| Formula | Symmetry | System | Theory | Remark | Result |
|---|---|---|---|---|---|
| Sr₂GeO₄ | Ama2 | yttrium substituting for strontium (15-fold site), on 1 of 8 sublattice sites | GW (G0W0@r²SCAN) | - | computed widest DOS gap near the Fermi level EF 2.446 eV; computed energy separation between the highest filled and lowest empty states 2.168 eV |
| AgBGeO₄ | I4̄ | beryllium substituting for boron, on 1 of 4 sublattice sites | mBEEF | - | net μ_spin per cell 1 Bohr magnetons; largest local magnetic moment (spin contribution) 0.152 Bohr magnetons |
| RaCoO₆At | P312 | - | r²SCAN | - | average volume per atom 15.7 Å³ per atom |
| ZrSHBr | - | neutral S-on-Br antisite in a sheet, 48-atom cell, from the pure elements | LDA | doubtful: it includes the strain energy of another functional's geometry | formation energy E_f 1.15 eV |
| Mg3PdAl3Ge2 | P-62m | (10-10) surface, 17.5 Å film | r²SCAN | - | surface energy σ 0.95 J/m² |
| Ca6AuAg | I4/mmm | (100) surface, 13.0 Å film | PBEsol | - | work function Φ 2.88 eV |
| AlBN2 | Pc | - | HSE06 | - | computed Eg 3.92 eV |
| Ag₉Cu (110) surface | P4/m | 18.0 Å slab | HSE06 | - | computed Eg 0.00 eV |
| Au₅Ag₄Al (110) surface | P4/mmm | 6.2 Å slab | HSE06 | - | computed Eg 0.00 eV |
| Mn₂Pd₃Ag₅Au | Cm | - | PBEsol | - | density of states within about 0.4 eV of the Fermi energy 0.402 states/eV per atom; spin polarisation of the electronic states near the Fermi level -27.76 %; largest local magnetic moment (spin contribution) 4.064 Bohr magnetons; ΔE_mix vs. C2/m Mn₂Pd₃Au₆ and C2/m Mn₂Pd₃Ag₆ -2.464 meV per atom |
| TiSi₂ | P3₂12 | chromium substituting for silicon, on 1 of 18 sublattice sites | vdW-DF | doubtful: it includes the strain energy of another functional's geometry | substitutional energy 1.51 eV |
| KBiSTe | R3m | - | PBEsol | - | E_form -0.71 eV/atom |
| Sc5SbTe5 | P-1 | neutral Te vacancy (site 1 of 3), 33-atom cell, from the pure elements | PBEsol | - | formation energy E_f 3.39 eV |
| V₂MoCo | Fm3̄m | niobium substituting for vanadium, on 1 of 16 sublattice sites | r²SCAN | - | density of states within about 0.4 eV of the Fermi energy 0.766 states/eV per atom; spin polarisation of the electronic states near the Fermi level 41.77 %; net μ_spin per cell 8.014 Bohr magnetons; largest local magnetic moment (spin contribution) 1.373 Bohr magnetons |
| TaNb₂Si₂ | P4/mbm | neutral silicon vacancy, 30-atom simulation cell | r²SCAN+D3(BJ)+SOC | - | density of states within about 0.4 eV of the Fermi energy 0.428 states/eV per atom |
| SrYAgSe₃ (100) surface | P2₁/m | 8.0 Å slab | HSEsol | - | computed Eg 2.12 eV |
| WMoS₂Se₂ | - | ultrathin sheet | HSE06 | - | computed widest DOS gap near the Fermi level EF 2.246 eV; computed energy separation between the highest filled and lowest empty states 2.246 eV |
| Ca₂Pb₄Te₂Se₃S | Pmmm | - | r²SCAN | - | conduction-band effective mass 0.22 m_0 |
| InGaAs₂ | Pmm2 | - | r²SCAN | - | lattice parameter a 4.156 Å; b-axis length 12.55 Å; c lattice constant 5.866 Å |
| Rb₃TaS₂Se₂ | Fmm2 | neutral interstitial xenon atom, 32-atom cell, μi = μi(pure element) | PET-OMat-S (machine-learned potential) | - | formation energy E_f 2.00 eV |
| Ba₂SnTiO₆ | Fm3̄m | neutral antisite tin on the titanium sublattice, 40-atom cell, μi = μi(pure element) | r²SCAN+rVV10 | doubtful: it includes the strain energy of another functional's geometry | formation energy E_f 4.56 eV |
| Ge2Si | Pmm2 | - | r²SCAN | - | lattice parameter a 3.955 Å; b-axis length 3.956 Å; c lattice constant 16.73 Å |
| Ag3Cu3Al | R3m | In substituting for Ag (site 3 of 3), 1 in 12 | r²SCAN+SOC | doubtful: it includes the strain energy of another functional's geometry | substitutional energy -0.21 eV |
| Y₂PdAu₃Ga₄ | P4̄m2 | neutral gold vacancy (5-fold site), 30-atom simulation cell | optPBE-vdW | - | density of states within about 0.4 eV of the Fermi energy 0.515 states/eV per atom |